First-principles data

## La$_{3}$LuCr$_{4}$C$_{2}$Si$_{4}$ [Amm2]
PBEsol results
formation energy per atom: -0.49 eV per atom